Simulation summary

Fe3 Mo1 O12 Sr4 (space group P4/mmm) (uniaxially strained by -1.5% along [100]) was studied in PBEsol (remark: doubtful), where its energy relative to the unstrained cell equals 1.117 meV/atom.

Within PBE+D3(BJ), ordered W<sub>0.5</sub>Mo<sub>0.5</sub>Se<sub>2</sub> (space group P2<sub>1</sub>/m) (uniaxially strained by +2.4% along [100]) is found to have an energy relative to the unstrained cell of 6.434 meV/atom and a uniaxial stress, positive in tension of 4.074 GPa.

Within PET-OMAD-S (machine-learned potential), Hg1 S1 Se1 Zn1 (space group R3m) (biaxial ε<sub>∥</sub> = +1%, (0001) plane) is found to have an energy relative to the unstrained cell of 1.404 meV/atom and a mean in-plane stress, positive in tension of 0.950 GPa.

Within PBE+D3, β-InSe (space group P63/mmc) (+0.8% biaxial strain in the (0001) plane) is found to have an energy relative to the unstrained cell of 0.907 meV/atom and a mean in-plane stress, positive in tension of 0.570 GPa.

Within PBE, ordered Sc<sub>0.8</sub>Al<sub>0.2</sub>N (space group R-3m) (sheared by +1.2% between the [11-20] and [1-100] axes) is found to have an energy relative to the unstrained cell of 0.730 meV/atom and a shear stress of 1.780 GPa.

Within PET-OMat-S (machine-learned potential), a nanosheet of S1 Se1 Zr1 (biaxial strain ε<sub>∥</sub> = +1.5%) is found to have an energy relative to the unstrained cell of 4.381 meV/atom and a mean in-plane stress, positive in tension of 1.127 N/m.

Within PBE, ordered Sn<sub>0.2</sub>Si<sub>0.8</sub>C (space group R3m) (biaxial ε<sub>∥</sub> = +1.5%, (0001) plane) is found to have an energy relative to the unstrained cell of 7.496 meV/atom and a mean in-plane stress, positive in tension of 6.806 GPa.

Within PET-OMAD-S (machine-learned potential), Ca3 Pb1 (space group Pm-3m) (uniaxially strained by +1.6% along [001], zero transverse strain) is found to have an energy relative to the unstrained cell of 1.249 meV/atom and a uniaxial stress, positive in tension of 0.793 GPa.